{"compound": "Nb3VAu2", "space_group": "Pm", "method": "r2SCAN", "atomic volume [Å3/atom]": 16.9}
{"compound": "TiMoPtSi3", "space_group": "Amm2", "system": "+2.4% uniaxial strain along [001]", "method": "PBEsol", "atomic volume [Å3/atom]": 14.4}
{"compound": "VFe3", "space_group": "I4/mmm", "method": "PET-OMat-S (machine-learned potential)", "atomic volume [Å3/atom]": 11.8}
{"compound": "In4N2PAs", "space_group": "P3m1", "method": "MACE-MPA-0 (machine-learned potential)", "atomic volume [Å3/atom]": 21.2}